Task: estimate the r2SCAN result for LiAsF6·H2O (Imma, No. 74).
Answer: calculated bandgap energy 5.68 eV

Q: What does r2SCAN give for Sc3CoBi (P21/m)?
A: The max. atomic-sphere spin moment ms is 0.31 Bohr magnetons.

Task: estimate the r2SCAN+rVV10 result for CuMnSn2Te5 (Cmc2_1, No. 36).
Answer: calculated bandgap energy 0.00 eV

Task: estimate the r2SCAN+rVV10 result for ScAs3S6 (P21/m).
Answer: electron effective mass along b 0.20 m₀, electron mass 3° off the c-axis 1.3 m₀ and me* at 3° from the (100) plane normal 1.6 m₀

Task: estimate the r2SCAN+U result for SrCo3(PO4)3 (Imma).
Answer: effective mass of electrons along the crystallographic a axis 1.4 m₀ and electron effective mass along c 2.1 m₀

Task: estimate the r2SCAN+U shifted to the HSE06 gap result for SrCoO2Br (Cmcm, No. 63).
Answer: zero-frequency electronic refractive index 1.88, ε_inf 3.55, index of refraction n for 589 nm light 1.94, long-wavelength refractive-index anisotropy 0.283, birefringence at 589 nm 0.328 and V-number 22

Task: estimate the r2SCAN result for Nd2Zn5Pb (Cmcm, No. 63).
Answer: imaginary part of the dielectric constant due to interband transitions at 3 eV 18 and imaginary part of the dielectric constant due to interband transitions at 5 eV 7.6

Task: estimate the r2SCAN result for ordered SrSn1.5Ge0.5 (Imm2, No. 44).
Answer: bulk resistivity times mean free path along the axis where the product is largest 29.5 ×10⁻¹⁶ Ω m²